Calculated properties

r2SCAN+rVV10//rev-vdW-DF2 run on decomposition of adsorbed Al(CH3CH(CH3)O)Cl2 to adsorbed AlCl2 and CH3CH(CH3)O on aluminum-terminated Al3Ti(110) (remark: this method puts whole depositions too far uphill) finished: reaction energy (each species adsorbed separately) = 0.55 eV
r2SCAN+rVV10//rev-vdW-DF2 run on dissociation of adsorbed MoO2I2 into MoOI2* and O* on Si-terminated t-MoSi2(112) (tetragonal) (remark: this method puts whole depositions too far uphill; the surface itself rearranges) finished: reaction energy (each species adsorbed separately) = -0.74 eV
r2SCAN+rVV10//rev-vdW-DF2 run on surface reaction C2H2(ads) + O(ads) → CHC(ads) + OH(ads) on Mo(110) (remark: not checked against measurements) finished: reaction energy (each species adsorbed separately) = 1.09 eV
optB88-vdW//rev-vdW-DF2 run on the reaction CH2NH2* → CHNH2* + H* on Si-terminated MnP-type RhSi(011) (axes b < a < c) (remark: not checked against measurements) finished: reaction energy (each species adsorbed separately) = 0.38 eV